Computed values

r2SCAN+rVV10 predicts that Fr$_3$Rb$_2$AuSb$_2$ (R$\bar{3}$m, rhombohedral) has an average atomic basin volume of francium from Bader analysis of 44.2 Å3, an average atomic basin volume of rubidium from Bader analysis of 30.9 Å3, an average atomic basin volume of gold from Bader analysis of 34.9 Å3 and an average atomic basin volume of antimony from Bader analysis of 57.7 Å3.
r2SCAN+U+rVV10 gives TlMnScBr6 (P-31c) an average atomic basin volume of thallium from Bader analysis of 32.5 Å3, an average atomic basin volume of manganese from Bader analysis of 12.2 Å3, an average atomic basin volume of scandium from Bader analysis of 10.4 Å3 and an average atomic basin volume of bromine from Bader analysis of 38.3 Å3.
r²SCAN gives Co$_2$MoGa (Fm$\bar{3}$m, cubic) an average atomic basin volume of cobalt from Bader analysis of 11.9 Å3, an average atomic basin volume of molybdenum from Bader analysis of 14.2 Å3 and an average atomic basin volume of gallium from Bader analysis of 12.2 Å3.
r²SCAN gives Nb$_4$Cr$_3$Ru (Pmmm, orthorhombic) an average atomic basin volume of niobium from Bader analysis of 15.1 Å3, an average atomic basin volume of chromium from Bader analysis of 13.8 Å3 and an average atomic basin volume of ruthenium from Bader analysis of 19.1 Å3.
r2SCAN+rVV10 predicts that LaPuH$_2$Cl$_4$ (P$\bar{6}$m2, hexagonal) has an average atomic basin volume of lanthanum from Bader analysis of 19.2 Å3, an average atomic basin volume of plutonium from Bader analysis of 19.3 Å3, an average atomic basin volume of hydrogen from Bader analysis of 7.6 Å3 and an average atomic basin volume of chlorine from Bader analysis of 30.0 Å3.
r²SCAN gives MnNi$_{14}$Ga (Amm2, orthorhombic) an average atomic basin volume of manganese from Bader analysis of 10.0 Å3, an average atomic basin volume of nickel from Bader analysis of 10.9 Å3 and an average atomic basin volume of gallium from Bader analysis of 11.3 Å3.
r²SCAN predicts that Sc2TiAl3 (Imma) has an average atomic basin volume of scandium from Bader analysis of 12.5 Å3, an average atomic basin volume of titanium from Bader analysis of 13.9 Å3 and an average atomic basin volume of aluminum from Bader analysis of 23.4 Å3.
r²SCAN gives Sr$_2$Cu$_3$Zn$_5$ (P$\bar{4}$m2, tetragonal) an average atomic basin volume of strontium from Bader analysis of 18.8 Å3, an average atomic basin volume of copper from Bader analysis of 18.5 Å3 and an average atomic basin volume of zinc from Bader analysis of 19.4 Å3.
r2SCAN+rVV10 gives Na$_2$LiLaCl$_6$ (R3, rhombohedral) an average atomic basin volume of sodium from Bader analysis of 9.2 Å3, an average atomic basin volume of lithium from Bader analysis of 3.9 Å3, an average atomic basin volume of lanthanum from Bader analysis of 20.8 Å3 and an average atomic basin volume of chlorine from Bader analysis of 34.6 Å3.
r²SCAN predicts that AgTeO$_4$ (Pca2$_1$, orthorhombic) has an average atomic basin volume of silver from Bader analysis of 15.0 Å3, an average atomic basin volume of tellurium from Bader analysis of 8.7 Å3 and an average atomic basin volume of oxygen from Bader analysis of 12.4 Å3.
r2SCAN+rVV10 gives RbTl$_2$SnBr$_5$ (Cmcm, orthorhombic) an average atomic basin volume of rubidium from Bader analysis of 28.5 Å3, an average atomic basin volume of thallium from Bader analysis of 33.4 Å3, an average atomic basin volume of tin from Bader analysis of 23.1 Å3 and an average atomic basin volume of bromine from Bader analysis of 38.9 Å3.
r²SCAN gives MgAu$_6$Zn$_{12}$ (R$\bar{3}$, rhombohedral) an average atomic basin volume of magnesium from Bader analysis of 5.2 Å3, an average atomic basin volume of gold from Bader analysis of 21.8 Å3 and an average atomic basin volume of zinc from Bader analysis of 13.8 Å3.
r²SCAN predicts that Ca$_2$CuIn$_6$Sn$_2$ (P4/mmm, tetragonal) has an average atomic basin volume of calcium from Bader analysis of 14.4 Å3, an average atomic basin volume of copper from Bader analysis of 16.5 Å3, an average atomic basin volume of indium from Bader analysis of 26.9 Å3 and an average atomic basin volume of tin from Bader analysis of 32.4 Å3.
r²SCAN predicts that Ti$_7$V$_6$ (R$\bar{3}$m, rhombohedral) has an average atomic basin volume of titanium from Bader analysis of 13.9 Å3 and an average atomic basin volume of vanadium from Bader analysis of 17.4 Å3.
r2SCAN+rVV10 predicts that TaC$_{10}$N$_2$H$_{10}$Cl$_4$ (C2/m, monoclinic) has an average atomic basin volume of nitrogen from Bader analysis of 12.4 Å3, an average atomic basin volume of hydrogen from Bader analysis of 6.0 Å3, an average atomic basin volume of tantalum from Bader analysis of 11.6 Å3, an average atomic basin volume of carbon from Bader analysis of 10.5 Å3 and an average atomic basin volume of chlorine from Bader analysis of 30.7 Å3.
r²SCAN gives RbCu$_2$H$_3$ (Cmcm, orthorhombic) an average atomic basin volume of rubidium from Bader analysis of 30.1 Å3, an average atomic basin volume of copper from Bader analysis of 16.7 Å3 and an average atomic basin volume of hydrogen from Bader analysis of 10.3 Å3.